amorphous InGaZnO4 (cooled at 270 K/ps), Ga atom (neighbours O at 1.83, 1.87, 1.89 and 1.91 Å; nearest metal In at 2.79 Å; 3.52 Å from the defect) at interstitial H (charge +1; as a hydroxyl; nearest metals In at 2.7 Å, Zn at 2.8 Å, In at 2.8 Å, In at 3.1 Å and In at 3.1 Å)
functional: r2SCAN ΔSCF
remark: not checked against measurements; a learned potential made the glass; includes a lasting rearrangement of the glass; without the cell's charged background, about 0.2 eV higher per unit of positive charge
gallium 2p core-level binding energy minus its mean value in the film without defects: 0.60 eV

bare Ir(111), S atom (bonded to 2 O, and to 2 Ir of the surface) of intact adsorbed SO2, coverage 0.98 per nm²
functional: RPBE ΔSCF on r2SCAN+rVV10 geometries
binding energy Eb of the sulfur 2p3/2 level with respect to the Fermi energy after calibration to one experimental line: 165.10 eV

the gas-phase dissociation Ir(C5Me5)(CO)⁺ → Ir(CO)⁺ + C5Me5
functional: ωB97M-V//ωB97X-D3(BJ)
remark: not checked against measurements
dissociation energy at 0 K: 5.56 eV

amorphous In-Ga-Zn oxide (In:Ga:Zn = 4:2:3), O atom (bonded to 1 In and 3 Zn; 3.82 Å from the defect) at an O vacancy holding two H (charge +2; as one H on metal and a hydroxyl; the missing O was bonded to 1 In, 1 Ga and 2 Zn; nearest metals Ga at 1.8 Å, Zn at 2.1 Å, In at 2.5 Å, Zn at 2.9 Å and Zn at 3.5 Å)
functional: r²SCAN
remark: not checked against measurements; a learned potential made the glass; without the cell's charged background, about 0.2 eV higher per unit of positive charge; with the core hole its sign may differ
initial-state O 1s binding energy relative to the average for oxygen in the defect-free film: 0.04 eV
initial-state chemical shift of the O 1s XPS binding energy from the same atom's defect-free value: 0.21 eV

the gas-phase dissociative electron attachment e⁻ + RuCp(SiH3)(CO) → RuCp(CO)⁻ + SiH3
functional: r2SCAN-D4//ωB97X-D3(BJ)
remark: not checked against measurements
reaction threshold energy from thermochemistry at 0 K: 2.06 eV

In-Ga-Zn oxide (amorphous, 2:1:2 metal atomic ratio), Ga atom (bonded to 4 O at 1.82 to 1.87 Å), pristine, quenched model 2
functional: r2SCAN with semicore states
remark: such values missed their lab check; a learned potential made the glass
C_Q (e²qQ/h) of ⁷¹Ga: 11.0 MHz

In3AlAs4 (space group P-43m), C on As's site, an ordered alloy
functional: DD-RSH-CAM
remark: this method missed its lab check
highest stable defect charge state: 0.00 e
lower end of the stable charge-state range: -1 e

Au2Al (space group Pnma), at the r2SCAN equilibrium geometry, lattice constants ordered b < a < c
functional: r2SCAN + SOC
ballistic conductance per unit area across the (111) plane: 0.536 ×10¹⁵ S/m²

amorphous HfO2 with 6.7 OH per 100 Å² of surface, reaction O-[C3H9Si]* + Hf(OtBu)4 → O-Hf(OtBu)3* + [C3H9Si]OtBu (Hf(OtBu)4 = tetrakis(tert-butoxo)hafnium) at a full inhibitor layer of (dimethylamino)trimethylsilane (bound by SiMe3(NMe2) + H* → SiC3H9* + C2H7N; 2.5 per nm²), less one molecule per cell,, supercell area of 1.19 nm²
functional: rev-vdW-DF2//r2SCAN+rVV10
remark: not checked against measurements; one patch of a glass that a learned potential made
ΔE, separated reactants → adsorbed products: -0.45 eV

benzaldehyde adsorbed on W(110), with half a layer of O in threefold hollows (2×1), coverage 0.88 per nm², intact
functional: rev-vdW-DF2
shortest interfacial O-W bond, adsorbate O to substrate W: 2.08 angstrom

AlN (aluminum nitride) (space group P63mc), ordered alloy with Sc substituting for 1 of 2 Al atoms, wurtzite, charge-neutral AlScN2 cell, space group P3m1, Sc occupying entire (0001) planes, (10-10)[-12-10] shear with all other stress components relaxed
functional: r²SCAN
stored elastic energy under 17.5% shear deformation: 73.3 meV per atom
stored elastic energy under 19.2% shear deformation: 84.0 meV per atom
stored elastic energy under 21% shear deformation: 93.6 meV per atom

homogeneous gas reaction Si(CH3)4 + OH → Si(CH2)(CH3)3 + H2O (abstraction route)
functional: r2SCAN-D4//ωB97X-D3(BJ)
298 K reaction enthalpy: -72.6 kJ mol⁻¹

diamond cubic Si (space group Fd-3m), interstitial K, charge +1, no free-carrier scattering, 1e20 defects/cm³
functional: PBEsol (partly with r2SCAN force constants) + T-matrix and Boltzmann transport
remark: the same calculation in r2SCAN missed its lab check on dopants that give free carriers
mean defect-induced phonon scattering rate at 1 THz: 0.13 ns⁻¹
mean defect-induced phonon scattering rate at 1.5 THz: 0.80 ns⁻¹
mean defect-induced phonon scattering rate at 2 THz: 3.3 ns⁻¹
mean defect-induced phonon scattering rate at 3 THz: 56 ns⁻¹
mean defect-induced phonon scattering rate at 4 THz: 110 ns⁻¹
mean defect-induced phonon scattering rate at 6 THz: 190 ns⁻¹

aqueous hydrolysis of the Si-N bond of Si(OSiH3)2(NH2)-NHSiH3 (SiON cluster model) assisted by H3PO4, 3 additional explicit water molecules, 1 M etchant, associative mechanism
functional: LC-ωPBE-D3(BJ)/SMD//B3LYP-D4
remark: this method missed its lab check
free energy of adduct intermediate IM3 with respect to the isolated reactants at 25 °C: -29.9 kJ mol⁻¹
ΔG(TS4) vs. separated reactants (2 H transfers, 25 °C): -26.6 kJ mol⁻¹
G(INT4, adduct) − G(separated reactants) at 25 °C: -36.2 kJ mol⁻¹
ΔG(TS5, Si-O breaking) at 25 °C relative to separated reactants: -2.0 kJ mol⁻¹
relative Gibbs energy of intermediate 5 (adduct, 25 °C, separated reactants = 0): -27.1 kJ mol⁻¹
free-energy change at 25 °C on going from the separated reactants to the sixth transition state (cleavage of the Si-N bond): -0.1 kJ mol⁻¹

In-Ga-Zn oxide (amorphous, 2:2:1 metal atomic ratio), O atom (neighbours Ga at 1.88 Å (which has 4 O), In at 2.08 Å (4 O), In at 2.15 Å (6 O), In at 2.40 Å (6 O)), defect-free, melt-quenched sample 3, broadened by 1 eV, energy scale aligned to the experimental peak of ZnO
functional: r2SCAN with half a core hole
remark: not checked against measurements; a learned potential made the glass
X-ray absorption cross-section σ at O K-edge peak 1 of 2: 0.90 Mb
O K-edge XAS intensity at the top of peak 2 of 2 (as a cross section): 1.45 Mb

Ca/Hf co-substituted wurtzite AlN with cation-site fractions of 16.7% Ca and 16.7% Hf, (0001) film, -3% epitaxial strain, one Al32Ca8Hf8N48 SQS supercell
functional: r2SCAN+rVV10
effective coordination number (ECN) of Al: 3.9
mean Al bond length: 1.890 angstrom
effective coordination number (ECN) of Ca: 4.0
mean Ca bond length: 2.253 angstrom
effective coordination number (ECN) of Hf: 4.0
mean Hf bond length: 2.030 angstrom

the aqueous cleavage of the Si-O bond of Si(OH)3-OSi(OH)3 (a cluster model of SiO2) by H2SO4, 3 further explicit waters, etchant at 1 mol/L, its parts already together, associative path
functional: ωB97M-V/C-PCM//B3LYP-D4
remark: this method missed its lab check; the change with temperature is unreliable
log10 of the pseudo-first-order Eyring rate constant per bond in s⁻¹ at 80 °C and 1 mol/L preassociated etchant: 1.3
log10 of the pseudo-first-order Eyring rate constant per bond in s⁻¹ at 160 °C and 1 mol/L preassociated etchant: 1.4

hydroxyl-terminated α-Al2O3(0001), 15.3 bridging OH per nm², reaction O-H* + O-AlMe2* → (O)2AlMe* + CH4 (later ligand exchange; following O-H* + AlMe3 → O-AlMe2* + CH4; the grafted Al is bonded to one O and one OH of the surface), surface supercell of 1.37 nm²
functional: rev-vdW-DF2//r2SCAN+rVV10
remark: not checked against measurements
E_rxn to fully separated products: -1.07 eV
reaction energy to the adsorbed products, before desorption: -1.23 eV
product desorption energy: 0.16 eV

thermal ALD of Ru on Ru(0001) from RuCl4, then B2H6, doses: 10 Pa for 2 s then 100 Pa for 10 s, with 5 s purges
functional: a mean-field microkinetic model on rev-vdW-DF2 (worse than guessing on published processes)
remark: this model missed its lab check; self-limited growth
net per-cycle Ru growth at 200 °C: 11 atoms/nm²
net per-cycle Ru growth at 300 °C: 20 atoms/nm²

bare Mo(110), In atom (bonded to 3 C, and to 3 Mo of the surface) of intact adsorbed InMe3, coverage 0.89 per nm²
functional: PBEsol ΔSCF on r2SCAN+rVV10 geometries
remark: not checked against measurements; partly dissociated, with a bond stretched by over 18%; at best metastable, as a reacted form is lower
core-level In 3d5/2 binding-energy shift (relative to In bonded to 3 C in gaseous InMe3, after adding the adsorbate-free surface's work function): -2.23 eV

cubic boron arsenide (space group F-43m), As_B center, charge state +2
functional: r²SCAN
remark: such values missed their lab check, which had only other elements
B 1s binding-energy shift from the defect-free crystal in the initial-state approximation (average of 9 atoms 3.4 Å from the defect center): 0.87 eV
B 1s binding-energy shift from the defect-free crystal in the initial-state approximation (average of 2 atoms 3.5 Å from the defect center): 0.88 eV

In-Ga-Zn oxide (amorphous, 1:2:1 metal atomic ratio), H atom (neighbours Zn at 1.61 Å (which has 3 O), In at 2.17 Å (5 O); nearest O at 2.42 and 2.53 Å) at interstitial H (charge -1; as H on metal; nearest metals Zn at 1.6 Å, In at 2.2 Å, Ga at 2.2 Å, Ga at 3.3 Å and Zn at 3.6 Å)
functional: HSE06 on r2SCAN geometries
remark: such values missed their lab check, which had only other elements; a learned potential made the glass; usually not the lowest form at this charge; includes a lasting rearrangement of the glass
quadrupolar coupling C_Q(²H): 0.064 MHz
quadrupole asymmetry parameter η: 0.31

Ge (space group Fd-3m), Si on Ge's site at the extrinsic stacking fault on (111), charge 0, relative to its site in the bulk
functional: PBEsol on rescaled r2SCAN geometries (VASP)
remark: not checked against measurements
site energy at 1.2 Å from the fault center (cubic stacking): -0.011 eV
site energy at 2.0 Å from the fault center (hexagonal stacking): 0.009 eV

Si–C bond cleavage in the SiC or SiCO cluster model Si(OH)2F-CH2SiH3 by F⁻ in aqueous solution, 3 additional explicit water molecules, 1 M etchant, associative mechanism
functional: PBE0-D3(BJ)/SMD//B3LYP-D4
remark: this method missed its lab check
free energy of activation ΔG_act (25 °C, max. rise from reactants or any prior minimum): 142.0 kJ mol⁻¹
log₁₀(k_TST/s⁻¹) per bond (25 °C, [etchant] = 1 M): -12.1

cobalt cluster (n = 5) on a bare TiN(111) substrate with an titanium-terminated surface, energetically best arrangement flat on the substrate
functional: PBEsol
remark: the slab's magnetism may be an artefact
minimum Co–Co distance within the cluster: 2.38 angstrom
d_min to surface Ti: 2.29 angstrom
overall charge state of the cluster from Bader charge analysis: -3.06 e
net spin magnetization of the cluster by Hirshfeld partitioning: 4.6 μB
cluster/support interaction energy with the isolated cluster kept at its adsorbed geometry (positive for attraction): 14.89 eV

180° domain wall on (100) in ferroelectric orthorhombic Pca2_1 Hf0.5Zr0.5O2 with N substituted for O at the wall, with the tetragonal pattern reversed and the polar layers in register, cations ordered in planes that alternate along c, charge -1, defect at (0.25, 0.25, 0.25) of the non-polar parent's cell, 4-fold O site, one defect per 51 Å² of wall, wall moving with oxygen crossing the cation plane
functional: HSE06 on r2SCAN+rVV10 geometries
remark: not checked against measurements
intrinsic domain-wall motion barrier (no defect) for the same wall area: 0.106 eV

Ta(HF)NF3(ads) on nitrogen-terminated ε-TaN(10-11)
functional: r2SCAN+rVV10//rev-vdW-DF2
remark: the same calculation in rev-vdW-DF2 missed its lab check; some starts fell apart, so it may be short-lived
reaction energy to form it from solid tantalum and gaseous HF, NH3 and H2: -7.98 eV

gas-phase reaction PH2(NMe2) → PH + HNMe2
functional: CCSD(T)//PBE0-D3(BJ)
remark: not checked against measurements; the products need a change of spin
single-step enthalpy barrier at 298 K: 212.3 kJ mol⁻¹

the reaction AlHCl2* → AlCl2* + H* on Al-terminated γ-TiAl(110)
functional: rev-vdW-DF2
remark: this method missed its lab check
intrinsic activation energy of the surface step, from the adsorbed reactant: 0.11 eV
ETS − E(gas-phase reactant): -1.85 eV

gas-phase dissociative ionization e⁻ + MoOCl(OEt) → MoO(OEt)⁺ + Cl + 2 e⁻
functional: B2GP-PLYP-D3(BJ)//ωB97X-D3(BJ)
remark: not checked against measurements
reaction threshold energy from thermochemistry at 0 K: 11.83 eV

YTe3 (space group Cmcm), r2SCAN structure, axes a < c < b
functional: PBEsol
remark: without dispersion, so weakly bound layers or chains may lie too far apart
average carrier speed at the Fermi level: 14.1 ×10⁵ m/s

In-Ga-Zn oxide (amorphous, 10:1:1 metal atomic ratio), In atom (bonded to 6 O; to 7 O without the defect; 2.60 Å from the defect) at an O vacancy (charge 0; the missing O was bonded to 4 In; nearest metals In at 1.7 Å, In at 2.3 Å, In at 2.6 Å, In at 2.7 Å and Ga at 3.4 Å)
functional: LAK on r2SCAN geometries
remark: such values missed their lab check, which had only other elements; a learned potential made the glass; it may ionize in a larger cell
C_Q(¹¹⁵In): -148 MHz